Formula & Space group & Case & Theory & Remark & Result \\
\hline
amorphous indium gallium oxide with an atomic In:Ga ratio of 2:1 & - & In atom (bonded to 7 O; 3.79 Å from the defect) at an O vacancy holding two H (charge 0; as two H on metals; the missing O was bonded to 2 In and 2 Ga; nearest metals In at 1.9 Å, Ga at 2.1 Å, In at 2.1 Å, Ga at 2.9 Å and Ga at 3.4 Å) & LAK on r2SCAN geometries & such values missed their lab check, which had only other elements; a learned potential made the glass; includes a lasting rearrangement of the glass & indium-115 quadrupolar coupling C_Q -204 MHz \\
β-Si3N4(10-10) surface with 4.5 NH2 groups and 4.5 NH groups per nm² & - & etch step (*N)3SiF + HF(g) → (*N)2SiF2 + *NH (HF breaking the Si-N back bond, with a neighbouring group of the surface as the proton's relay), 1.32 nm² cell & rev-vdW-DF2//r2SCAN+rVV10 & not checked against measurements & adsorption energy E_ads before reaction (negative = exothermic) -0.92 eV; energy of reaction (infinitely separated reactants to product) -0.33 eV; E(product) − E(separated reactants) at the best site found -0.61 eV \\
Si(100)-(2×1) with one F on each dimer atom and adsorbed HCOOH & - & coverage 0.85 per nm², intact & r2SCAN+rVV10 & not checked against measurements; at best metastable, as a reacted form is lower in r2SCAN+rVV10 & ΔE_ads (negative means binding) -0.74 eV \\
bare Ir(111) slab & - & N atom (bonded to 2 C and Ta) of intact adsorbed Ta(NtBu)(NEt2)3, coverage 0.63 per nm² & RPBE ΔSCF on r2SCAN+rVV10 geometries & its lab check passed, but had no case like this & N 1s BE (vs. EF, one-point calibration to experiment) 397.79 eV \\
reaction AlI3* → AlI2* + I* on Al-terminated θ-CuAl2(001) precovered with 2.2 dmap per nm² & - & 1.83 nm² cell, dmap: 1-dimethylamino-2-propoxide & optB88-vdW//rev-vdW-DF2 & the same calculation in rev-vdW-DF2 missed its lab check on clean surfaces' barriers; the surface itself rearranges; any barrier to entering the layer is left out & ETS − E(gas-phase reactant) -2.12 eV \\
adsorbate-free Pt(111) surface & - & ordered monolayer of the sulfonic acid C12H26O3S (R-SO3H → RSO3* + ½ H2, R = dodecyl), 3.75 molecules per nm², 1 per cell & optB88-vdW on rev-vdW-DF2 geometries & not checked against measurements & reaction energy per molecule relative to the uncoated surface and gas-phase molecules (negative = favorable) -1.89 eV \\
elementary step H2O* → OH* + H* on (CH3)3CN-covered Mo(321) with 3.0 preadsorbed (CH3)3CN per nm² & - & 1.67 nm² cell & optB88-vdW//rev-vdW-DF2 & the same calculation in rev-vdW-DF2 missed its lab check on clean surfaces' barriers; the layer has a lower arrangement that the search missed; counts from the reactant's rearranged layer; the top may be too high, as its layer is in a higher form than the reactant's; the search may have missed a lower arrangement of the layer; the clean surface's cell may differ in width & transition-state energy relative to that on the clean surface, both referenced to the gas phase 0.09 eV \\
gas-phase reaction of Pt(CH2CHCH2)2 with H2O giving the oxidative-addition product PtH(CH2CHCH2)2(OH) & - & - & PBE0-D3(BJ)//ωB97X-D3(BJ) & the same calculation in ωB97M-V missed its lab check on activation energies; part of the path wasn't followed, so the barrier may be higher & activation enthalpy at 298 K relative to the separated reactants on the singlet surface 192.5 kJ mol⁻¹ \\
reaction Ru(cymene)(chd)* → Ru(cymene)* + chd* on Ru(10-11) & - & chd: 1,3-cyclohexadiene, cymene: p-cymene & harmonic transition-state theory on r2SCAN+rVV10//rev-vdW-DF2 & the same calculation in rev-vdW-DF2 missed its lab check on barriers; the path may rise further; only an estimate, as no saddle converged & log10 of the rate constant of the forward reaction in s⁻¹ at 200 °C -0.4; log10 of the rate constant of the forward reaction in s⁻¹ at 300 °C 1.9; log10 of the rate constant of the forward reaction in s⁻¹ at 400 °C 3.6; log10(k_rev/s⁻¹) at 300 °C, per site at unit coverages -29.0; log₁₀ of the surface reaction probability per collision from the gas phase at 300 °C 0.0 \\
monoclinic ZrO2 & P21/c, No. 14 & defect pair of C substituting for O and Sr substituting for Zr (C_{O}–Sr_{Zr}), charge -2, on the O site with 4 Zr at 2.15 to 2.27 Å, atom: O with 2 Zr at 1.96 to 2.07 Å and 1 Sr at 2.35 Å, 2.3 Å from the defect & r2SCAN & - & ground-state partial charge on oxygen from Bader analysis -1.28 e; shift in the QTAIM atomic charge of O from its value in the defect-free crystal 0.02 e \\
MoP & P-6m2, No. 187 & unsupported (0001) film with a thickness of 3.02 nm, made, 19 atomic layers, both faces Mo-terminated, with 5.5 O atoms/nm² adsorbed in an ordered layer on the top face, 300 K, current along [1-100] & PBEsol + non-self-consistent spin-orbit coupling on rescaled r2SCAN geometries & not checked against measurements & ballistic conductance normalised to width 22.1 G₀/nm; Sharvin conductance per unit area 0.570 ×10¹⁵ S/m²; ballistic conductance per unit area normalised by its bulk value 0.920; conductivity normalised by its bulk value at the same constant τ 0.641; fraction of the adsorbate-free film's ballistic conductance along the same lattice direction 0.917 \\
amorphous mixed oxide of indium, gallium and zinc in the atomic proportions 2:3:1 & - & O atom (neighbours Ga at 1.90 Å (which has 5 O), In at 2.16 Å (5 O), In at 2.17 Å (6 O); 3.92 Å from the defect) at an O vacancy (charge 0; the missing O was bonded to 1 In and 2 Ga; nearest metals Ga at 1.4 Å, Ga at 1.7 Å, In at 2.3 Å, Ga at 3.5 Å and Zn at 3.6 Å), 1 eV broadening, energy scale calibrated to ZnO's measured peak & r2SCAN with half a core hole & such values missed their lab check; a learned potential made the glass & O K-edge absorption onset at a cross section of 0.25 Mb 531.74 eV; O K-edge absorption centroid position in the 528–548 eV window 538.46 eV; O K-edge XANES peak energy (peak 1 of 3) 534.2 eV; absorption peak position E_peak at the O K edge (peak 2 of 3) 537.9 eV; energy of the 3rd of 3 peaks in the O K-edge XAS spectrum 541.9 eV \\
In0.5Ga0.5As(110) slab, initially bare, with Cl surface coverage of 1.4 atoms per square nanometre & - & removal of one surface atom as In(g), 1.46 nm² cell & r2SCAN+rVV10 & not checked against measurements; a rebuilt layer, which a real surface needn't reach; an upper bound; the alloy is an ordered stand-in & lowest-energy removal cost among the sites examined, any ligands taken off the surface 4.69 eV \\
the aqueous cleavage of the Ga-O bond of GaCl2(H2O)-OGa(OH)2(H2O) (a cluster model of Ga2O3) by HCl & - & 3 further explicit waters, etchant at 1 mol/L, its parts already together, a path on which the metal first binds the new group & r2SCAN-D4/SMD//B3LYP-D4 & this method missed its lab check; the metal has fewer neighbors than in many solids, so may react far more easily than its film; the metal may hold too few waters; ωB97M-V's barriers on metals are below measured ones; forms with a further bridge, which can be much lower, were left out & maximum Gibbs energy rise from the reactants or any minimum to a later transition state at 25 °C 35.1 kJ mol⁻¹; log10 of the Eyring rate constant per bond (s⁻¹) at 25 °C and 1 M preassociated etchant 6.6 \\
the reaction Rh(acac)(cod)* → Rh(cod)* + acac* on Rh(211) precovered with 7.3 CO per nm² & - & 1.78 nm² cell, acac: acetylacetonate, cod: 1,5-cyclooctadiene & harmonic transition-state theory on RPBE//rev-vdW-DF2 & no saddle, and the path may rise further; may be too fast, as any rise to the separated fragments isn't counted & base-10 logarithm of the reaction probability per incident gas molecule at 300 °C, if not blocked by the layer -30.8 \\
amorphous gallium zinc oxide with an atomic Ga:Zn ratio of 1:1 & - & O atom (bonded to 4 Zn; 3.96 Å from the defect) at an O vacancy (charge +2; the missing O was bonded to 4 Zn; nearest metals Zn at 1.8 Å, Zn at 2.1 Å, Zn at 2.4 Å, Zn at 2.5 Å and Ga at 3.0 Å) & HSE06 on r2SCAN geometries & such values missed their lab check; a learned potential made the glass & ¹⁷O quadrupole coupling constant (C_Q) 3.22 MHz \\
splitting of surface-bound CH3CCH into surface-bound CH3CC and H on the Al/Ni-terminated (110) face of NiAl already carrying 5.3 Al(CH3) adsorbates per square nanometer & - & 0.94 nm² cell & harmonic transition-state theory on r2SCAN+rVV10//rev-vdW-DF2 & the same calculation in rev-vdW-DF2 missed its lab check on clean surfaces' barriers; the layer rearranges into a higher form than its reference, and a lower one may exist & log10 of the rate constant of the forward reaction in s⁻¹ at 200 °C -1.1; log10 of the rate constant of the forward reaction in s⁻¹ at 300 °C 1.6; log10 of the rate constant of the forward reaction in s⁻¹ at 400 °C 3.6; log10(k_rev/s⁻¹) at 300 °C, per site at unit coverages 2.2 \\
amorphous mixed oxide of indium, gallium and zinc in the atomic proportions 2:1:2 & - & Ga atom (bonded to 5 O; 3.85 Å from the defect) at an O vacancy (charge +2; the missing O was bonded to 2 In and 1 Zn; nearest metals In at 2.3 Å, Zn at 2.6 Å, Zn at 2.8 Å, In at 2.9 Å and Zn at 3.2 Å) & r2SCAN & not checked against measurements; a learned potential made the glass; without the cell's charged background, about 0.2 eV higher per unit of positive charge; with the core hole its sign may differ & initial-state gallium 1s core-electron binding energy minus its mean value in the film without defects -0.34 eV; initial-state gallium 1s core-electron binding energy minus that of the same atom without the defect -0.19 eV \\
monoclinic HfO2 & - & defect pair of Al substituting for Hf and W substituting for Hf (Al_{Hf}–W_{Hf}), charge -2, spin 3/2, about C1 symmetry, nucleus: Hf with 7 O at 2.03 to 2.27 Å, 3.12 Å from the atom with the most spin & HSE06 & hardly checked against measurements for such a metal; the isotropic part lacks core polarization & ¹⁷⁷Hf isotropic hyperfine parameter a_iso 6.60 MHz; axial part (A∥ − A_iso)/2 of the ¹⁷⁷Hf hyperfine tensor 0.15 MHz \\
bismuth-doped Si3Ge (P-4m2) containing 3.8×10²⁰ cm⁻³ of substitutional Bi_Ge (3.12% of that sublattice) & - & ordered alloy, periodic array of neutral dopants, at the undoped r2SCAN lattice, no spin-orbit coupling & LAK on r2SCAN geometries & not checked against measurements & doped-to-undoped band velocity ratio at the Fermi surface, corrected for supercell band folding 1.03; Bloch spectral weight of the unfolded band at the Fermi level EF 83 %; Bi-projected weight of the band at EF 8.1 %; wavefunction weight of the undoped band on the replaced atom at kF 1.3 % \\
rutile SnO2 & - & defect pair of Zn substituting for Sn and an O vacancy (Zn_{Sn}–V_{O}), charge +1, spin 1/2, about Cs symmetry, nucleus: Zn with 4 O at 1.93 to 2.07 Å, part of the defect, 2.3 Å from the atom with the most spin & PBEsol on HSE06 geometries & the isotropic part lacks core polarization & a_iso(⁶⁷Zn) -6.74 MHz; ⁶⁷Zn anisotropic hyperfine constant b (A∥ = a + 2b) 0.14 MHz \\
amorphous mixed oxide of indium, gallium and zinc in the atomic proportions 10:1:1 & - & In atom (bonded to 4 O; to 5 O without the defect; 2.61 Å from the defect) at an O vacancy (charge 0; the missing O was bonded to 2 In and 1 Ga; nearest metals In at 1.7 Å, Ga at 1.8 Å, In at 2.6 Å, Zn at 3.7 Å and Ga at 3.8 Å) & HSE06 on r2SCAN geometries & such values missed their lab check, which had only other elements; a learned potential made the glass & indium-115 quadrupolar coupling C_Q -329 MHz \\
single Pd_Al defect 5.4 Å beneath the Al-terminated Al3Ti(110) surface & - & - & rev-vdW-DF2 & this method missed its lab check on pure metals & substitution energy E_sub (Pd on the Al site, elemental solid reference states) -0.20 eV \\
an O vacancy in amorphous InGaZnO4 (cooled at 3 K/ps) & - & mean over sites & DD-PBE0 & a learned potential made the glass; not checked against measurements; leaves out sites that trap nothing, so probably too deep for the whole film; some of its traps are shallow in r2SCAN, and may ionise in a larger cell & trap depth Ec − Et (2+/0) 0.21 eV; (+2/0) charge transition level below the conduction band minimum, after any downhill hop in each charge state 0.13 eV \\
a-SiO2 of ordinary density, built by bond switching, containing one interstitial Ni atom & - & charge +1, mean over cells & HSE06 on r2SCAN geometries & not checked against measurements; the glass is a bond-switching model & barrier for 10 Å migration out of its deepest site 0.85 eV \\
chlorine incorporated in place of oxygen in an amorphous Ga-Zn-O network (Ga-to-Zn ratio of 1 to 2) & - & at an O site originally bonded to Ga at 1.85 Å, Zn at 2.01 Å, Zn at 2.01 Å, Zn at 2.10 Å, Fermi level at the conduction band minimum, against ½Cl2 and ½O2 & HSE06 (relaxed in HSE06) & a learned potential made the glass; not checked against measurements; one site in one model; may include the glass's own relaxation; the ion has left its site, so it's more like an interstitial near a neutral vacancy & ΔEf (charge -1) 2.08 eV \\
GaF3 + CH3SH → Ga(CH3S)F2 + HF (gas-phase protonolysis) & - & - & transition-state theory with Eckart tunneling on ωB97M-V//ωB97X-D3(BJ) & this method missed its lab check on rates; overstated, as the saddle lies below the reactants & log10 of the high-pressure-limit rate constant (cm³ molecule⁻¹ s⁻¹) at 100 °C -9.5; log10 of the high-pressure-limit rate constant (cm³ molecule⁻¹ s⁻¹) at 200 °C -9.8; log10 of the high-pressure-limit rate constant (cm³ molecule⁻¹ s⁻¹) at 300 °C -10.3; log10 of the high-pressure-limit rate constant (cm³ molecule⁻¹ s⁻¹) at 400 °C -10.8 \\
O vacancy with added H and F near the interface of monoclinic HfO2(001) on amorphous SiO2 & - & 0.2 Å into the monoclinic HfO2 from interface 1 & TASK & one site in one model; a metastable level in HSE06; the same calculation in HSE06 missed its lab check & +1/0 transition energy with respect to the valence-band top of monoclinic HfO2 1.30 eV \\
second transition state for Si–Ge bond cleavage in SiH2(GeH3)-GeH3 (SiGe cluster model) by HF in aqueous solution & - & 4 further explicit waters, etchant at 1 mol/L, associative path; at this point: Si-Ge breaks & B3LYP-D4/C-PCM & - & Si–Ge(leaving group) distance 2.876 Å; imaginary frequency magnitude 82 cm^-1 \\
h-BN & - & H interstitial (H_{i}), net spin 1 μB at charge 0 and 0 μB at charge -1 & DD-r2SCAN & one charge is never the lowest (negative U); such values missed their lab check & full width at half maximum of the emission band at 0 K for electron capture at charge 0 0.75 eV; 0 K emission peak width (FWHM) for capture of a VBM hole by the -1 charge state 0.56 eV \\
amorphous Ga2O3 & - & H atom (neighbours Ga at 1.52 Å (which has 4 O); nearest O at 2.39 and 2.53 Å) at an O vacancy with one H 2.5 Å away (charge -1; as H on metal; the missing O was bonded to 3 Ga; the metals nearest to the vacant site are Ga at 1.1 Å, Ga at 1.6 Å, Ga at 2.5 Å, Ga at 3.1 Å and Ga at 3.4 Å) & LAK on r2SCAN geometries & such values missed their lab check, which had only other elements; a learned potential made the glass; metals trap two of the electrons & ²H quadrupolar coupling constant (C_Q) 0.086 MHz; EFG asymmetry parameter η 0.04 \\
GaAs & - & defect pair of O substituting for As and Si substituting for As (O_{As}–Si_{As}), charge -1, spin 1/2, about C1 symmetry, nucleus: O with 3 Ga at 1.98 to 2.04 Å, part of the defect, 3.05 Å from the atom with the most spin & DD-PBE0 on HSE06 geometries & this charge is never the stable one & ¹⁷O Fermi contact term -126 MHz; axial component of the ¹⁷O hyperfine tensor, (A∥ − A_iso)/2 -5.82 MHz; nuclear quadrupole coupling constant of ¹⁷O 6.64 MHz; Voronoi atomic spin population ρ 0.081 electrons \\